crystal, case, method, remark, result
(10-10)-oriented AlN whose outermost Al atoms each carry one OH and whose outermost N atoms each carry one H, "Al atom (bonded to 3 Cl, and to O of the surface) of intact adsorbed AlCl3, coverage 1.08 × 10¹⁴ cm⁻²", HSE06 ΔSCF on r²SCAN+rVV10 geometries, "its lab check passed, but had no case like this; the surface is metastable, as it has a lower form; its calibration, in a metal, may not carry over; a bond of the surface opens", "Al 2p3/2 BE (vs. E_vac of the adsorbate-free surface, one-point calibration to experiment) 78.95 eV"
clean RuAl(110) surface, "surface Al atom (bonded to 6 Ru and 4 Al, and to 2 C and Co of the adsorbate; 0.2 Å below the adsorbate-free surface's top heavy atom) beside intact adsorbed dicobalt hexacarbonyl tert-butylacetylene, coverage 1.00 × 10¹⁴ cm⁻²", PBEsol ΔSCF on r²SCAN+rVV10 geometries, "its lab check passed, but had no case like this; partly dissociated, with a bond stretched by over 18%; its calibration, in a metal, may not carry over; at best metastable, as a reacted form is lower", "Al 2p3/2 BE (vs. EF, one-point calibration to experiment) 72.27 eV"
adsorbate-free Al(111), "surface Al atom (bonded to 9 Al, and to Si of the adsorbate; 0.1 Å above the adsorbate-free surface's top heavy atom) beside the adsorbed product of the step SiCl4 → SiCl3* + Cl*, coverage 0.91 × 10¹⁴ cm⁻²", r²SCAN ΔSCF on r²SCAN+rVV10 geometries, "its lab check passed, but had no case like this; the product may have lower forms", "Al 2p3/2 BE (vs. EF, one-point calibration to experiment) 72.54 eV; Al 2p3/2 BE shift from the substrate signal -0.11 eV; Al 2p3/2 BE shift from the substrate line (initial-state part only) -0.17 eV; Al 2p3/2 XPS shift due to final-state effects, measured from the substrate's own peak 0.06 eV"
β-phase Si3N4(0001) with F and NH densities of 6.0 and 6.0 per nm², "Al atom (bonded to 3 C, and to F of the surface) of intact adsorbed AlMe3, coverage 0.67 × 10¹⁴ cm⁻²", PBEsol ΔSCF on r²SCAN+rVV10 geometries, "its lab check passed, but had no case like this; its calibration, in a metal, may not carry over; at best metastable, as a reacted form is lower", "Al 2p3/2 BE (vs. E_vac of the adsorbate-free surface, one-point calibration to experiment) 77.83 eV"
clean α-Al2O3(0001), "surface Al atom (bonded to 3 O, and to Cl of the adsorbate; 0.4 Å above the adsorbate-free surface's top heavy atom) beside reacted WOCl4 (split into Cl2OW (on Al and O) and 2 × Cl (on Al)), coverage 0.73 × 10¹⁴ cm⁻²", PBEsol ΔSCF on r²SCAN+rVV10 geometries, "its lab check passed, but had no case like this; its calibration, in a metal, may not carry over; other products may be lower", "Al 2p3/2 BE (vs. E_vac of the adsorbate-free surface, one-point calibration to experiment) 78.91 eV"
adsorbate-free W(110), "Al atom (bonded to 3 C, and to 3 W of the surface) of intact adsorbed AlMe3, coverage 0.88 × 10¹⁴ cm⁻²", r²SCAN ΔSCF on r²SCAN+rVV10 geometries, "its lab check passed, but had no case like this; its calibration, in a metal, may not carry over; at best metastable, as a reacted form is lower", "Al 2p3/2 BE (vs. EF, one-point calibration to experiment) 72.16 eV"
amorphous Ta2O5 with 4.7 OH per nm², "Al atom (in C2H6AlO; bonded to O and C, and to 2 O of the surface) of the adsorbed product of the step O-AlEt2* + H2O → O-AlEt(OH)* + C2H6 (earlier: AlEt3 monomer binds at O-H and loses Et as C2H6), coverage 0.79 per nm²", PBEsol ΔSCF on r²SCAN+rVV10 geometries, "its lab check passed, but had no case like this; one small patch, and a learned potential made the glass; the surface is metastable, as it has a lower form; its calibration, in a metal, may not carry over; the product may have lower forms", "Al 2p3/2 BE (vs. E_vac of the adsorbate-free surface, one-point calibration to experiment) 77.27 eV"